DFT results

- W3Pd13 (Amm2), Hf substituting for W (next to 11 Pd and 1 W), 1 in 6: optB88-vdW (remark: doubtful: it includes the strain energy of another functional's geometry) ΔE$_{sub}$ -2.93 eV